First-principles data

crystal	space group	case	functional	remark	result
AgAl5	P4/mmm	cadmium at the aluminum position (site 1 of 3), 1 in 20	r2SCAN+SOC	-	density of states within about 0.4 eV of the Fermi level 0.369 states/eV per atom
GaAl6NP6	Cm	-	r2SCAN+rVV10	-	computed widest gap near the Fermi level 1.258 eV; computed gap between filled and empty levels 1.258 eV
ScZrIn	I4mm	(100) surface plane, 8.2 Å film	LDA	-	work function 2.8 eV
NiCu2Sn4	R-3m	cobalt at the copper position, 1 in 8	r2SCAN	-	substitution energy 0.0 eV
HgZnSe2	Cm	(010) surface, 8.3 Å film	PET-MAD-S 1.6 (machine-learned potential)	-	surface energy 0.3 J/m2
YO2	C2/m	(010) surface plane, 7.4 Å film	SevenNet-0 (machine-learned potential)	-	surface energy 1.1 J/m2
Ca4Zn3In	I4/mmm	neutral Ca-on-In antisite, 32-atom cell, from the pure elements	LDA	doubtful: it includes the strain energy of another functional's geometry	defect formation energy 1.5 eV
RhNi3Si2	Pmc21	(010) surface plane, 6.9 Å film	r2SCAN	-	mean distance to the nearest neighbour 2.267 Å; distance between the film's outermost nuclei 5.502 Å; shortest distance between two atoms 2.210 Å